* monoclinic (P21/c) HfO2 with Y on 3.12% of the cation sites and H on 1.56% of the anion sites, stress-free, one quasi-random Hf31YO63H cell: r2SCAN+rVV10 effective CN of Y 6.9, mean bond distance of Y to its bonded neighbours 2.236 angstrom, effective CN of Hf 6.7, mean bond distance of Hf to its bonded neighbours 2.125 angstrom, effective CN of O 3.4, mean bond distance of O to its bonded neighbours 2.129 angstrom